First-principles data

G₀W₀@r2SCAN run on K4TeO5 (P-1, No. 2) finished: G0W0 quasiparticle lifetime of electrons 15 eV above the conduction band minimum = 2.53 fs